Computed values

| Compound | Space group | System | Method | Remark | Result |
|---|---|---|---|---|---|
| TiMoS4 | P-6m2 | As substituting for S (next to 3 Mo), 1 in 16 | DFT-LDA | - | density of states within about 0.4 eV of the Fermi level 0.389 states/eV per atom |
| NbMoN2 | Pmm2 | - | DFT (PBE) | - | density of states within about 0.4 eV of the Fermi level 0.406 states/eV per atom; shear modulus (Hill average) 190.5 GPa; Young's modulus (Hill average) 479.2 GPa; Poisson's ratio (Hill average) 0.258 |
| trigonal Pt3Se4Te2 | P3m1 | Hf_Pt (site 2 of 3), 1 out of 12 | PBE+D3(BJ) | - | density of states within about 0.4 eV of the Fermi level 0.309 states/eV per atom |
| hexagonal ScV2N2Br | P-6m2 | neutral Vac_Br, periodic cell with 24 atoms | DFT (PBEsol) | - | density of states within about 0.4 eV of the Fermi level 0.765 states/eV per atom; spin polarisation near the Fermi level 9.95 %; net spin moment of the cell 5.731 μB; largest spin moment on one atom 0.966 μB |
| hexagonal ThAu2 | P6/mmm | - | DFT (PBEsol) | - | density of states within about 0.4 eV of the Fermi level 0.688 states/eV per atom |
| cubic Si4GeC3 | P-43m | Al_Si, 1 out of 16 | DFT (PBE) | - | density of states within about 0.4 eV of the Fermi level 0.192 states/eV per atom |
| monoclinic ZrWO4 | Pc | - | DFT (PBE) | - | density of states within about 0.4 eV of the Fermi level 0.377 states/eV per atom |
| tetragonal MoSiC2 | P-4m2 | - | DFT (PBE) | - | density of states within about 0.4 eV of the Fermi level 0.658 states/eV per atom |
| rhombohedral CdSiCTe | R3m | - | DFT (PBEsol) | - | density of states within about 0.4 eV of the Fermi level 0.205 states/eV per atom |
| tetragonal KNi2Se2 | I4/mmm | Mg_Ni, 1 out of 10 | DFT (PBEsol) | - | density of states within about 0.4 eV of the Fermi level 0.948 states/eV per atom |
| monoclinic TiWGe2Si2 | C2 | - | r2SCAN+rVV10 | - | density of states within about 0.4 eV of the Fermi level 0.327 states/eV per atom |
| LaMnSi | P4/nmm | In substituting for Si, 12.5% In | WC | - | density of states within about 0.4 eV of the Fermi level 0.928 states/eV per atom; spin polarisation near the Fermi level -42.34 %; net spin moment of the cell 14.8 μB; largest spin moment on one atom 2.196 μB |
| ε-TaN | P-62m | Nb_Ta (3-fold site), 1 out of 18 | DFT (PBEsol) | - | density of states within about 0.4 eV of the Fermi level 0.112 states/eV per atom |
| alpha-MoB2 | P6/mmm | O_B, 1 out of 16 | DFT (PBEsol) | - | density of states within about 0.4 eV of the Fermi level 0.446 states/eV per atom |
| monoclinic TaNbWSi6 | P2 | - | r2SCAN meta-GGA | - | density of states within about 0.4 eV of the Fermi level 0.278 states/eV per atom |
| Ti2ZrSSe5 | P3m1 | Bi substituting for Se (site 3 of 5), 5% Bi | DFT-LDA | - | density of states within about 0.4 eV of the Fermi level 0.360 states/eV per atom |
| monoclinic Pt3S2Se4 | C2/m | - | GFN1-xTB (tight binding) | - | density of states within about 0.4 eV of the Fermi level 0.275 states/eV per atom |
| Heusler VMn2Al | - | Ga_Al, 12.5% Ga doping | PW91 | doubtful | density of states within about 0.4 eV of the Fermi level 0.725 states/eV per atom; net spin moment of the cell 15.68 μB; largest spin moment on one atom 1.292 μB |
| Zr2CSn MAX phase | P63/mmc | Ge substituting for Sn, 25% Ge | r2SCAN meta-GGA | - | density of states within about 0.4 eV of the Fermi level 0.358 states/eV per atom |
| WMo3Pt2Ag2 | Pm | Mg substituting for Ag (next to 2 Ag, 6 Mo and 4 Pt), 12.5% Mg | rev-vdW-DF2 | - | density of states within about 0.4 eV of the Fermi level 0.790 states/eV per atom |
| trigonal NbSi5C3Ge3 | P3m1 | N_C (site 3 of 3), 16.7% N doping | DFT (PBE) | - | density of states within about 0.4 eV of the Fermi level 0.308 states/eV per atom |
| trigonal Mo2Ta2CN3 | P3m1 | neutral V_N (site 2 of 3), periodic cell with 32 atoms | DFT (PBE) | - | density of states within about 0.4 eV of the Fermi level 0.393 states/eV per atom |
| trigonal ScZr | P3m1 | neutral Zr_Sc (site 3 of 5), periodic cell with 40 atoms | rSCAN | - | density of states within about 0.4 eV of the Fermi level 1.248 states/eV per atom |
| trigonal GaB2As3 | P3m1 | Si_Ga (site 2 of 2), 25% Si doping | DFT (PBEsol) | - | density of states within about 0.4 eV of the Fermi level 0.227 states/eV per atom |
| orthorhombic HfTiSiGe | Pmmm | - | DFT (PBEsol) | - | density of states within about 0.4 eV of the Fermi level 0.573 states/eV per atom; energy of mixing from Ti2SiGe and Hf2SiGe in the Pmmm structure 11.94 meV/atom |
| rhombohedral Zr2FeCo3 | R-3m | - | DFT (PBE) | - | density of states within about 0.4 eV of the Fermi level 1.157 states/eV per atom; spin polarisation near the Fermi level -26.82 %; largest spin moment on one atom 2.009 μB |
| trigonal In2NAs | P3m1 | C_N, 1 out of 9 | DFT (PBEsol) | - | density of states within about 0.4 eV of the Fermi level 0.174 states/eV per atom |
| Hf2SSe2Te | P3m1 | P substituting for Te, 1 in 4 | r2SCAN+D3(BJ)-ATM | doubtful | density of states within about 0.4 eV of the Fermi level 0.126 states/eV per atom |
| hexagonal SrAlSi | P-6m2 | neutral Al_Si, periodic cell with 24 atoms | DFT (PBEsol) | - | density of states within about 0.4 eV of the Fermi level 0.392 states/eV per atom |
| hexagonal Ti6SeS5 | P-6m2 | Te_S (site 2 of 3), 5% Te doping | DFT (PBEsol) | doubtful: the average over energy may be far from the value at the Fermi level itself, and can even change the other way | density of states within about 0.4 eV of the Fermi level 0.595 states/eV per atom |
| hexagonal ScRuP | P-62m | - | WC | - | density of states within about 0.4 eV of the Fermi level 0.369 states/eV per atom |
| tetragonal Ti5RuAl10 | P4mm | - | r2SCAN meta-GGA | - | density of states within about 0.4 eV of the Fermi level 0.487 states/eV per atom |